| Crystal | Space group | Functional | Density [g/cm³] | Energy above competing phases [meV/atom] | Cohesive energy [eV/atom] |
|---|---|---|---|---|---|
| Sb(TeO3)Cl | Pnma | r2SCAN+rVV10 | 5.08 | -15 | 3.79 |